First-principles data

Task: estimate the LAK on r2SCAN geometries result for an In atom (bonded to 5 O; 3.05 Å from the defect) at interstitial H (charge +1; as a hydroxyl; nearest metals In at 2.7 Å, Zn at 2.8 Å, In at 2.8 Å, In at 3.1 Å and In at 3.1 Å) in amorphous InGaZnO4 (cooled at 270 K/ps) (remark: such values missed their lab check, which had only other elements; a learned potential made the glass; includes a lasting rearrangement of the glass).
Answer: ¹¹⁵In quadrupolar coupling constant C_Q -256 MHz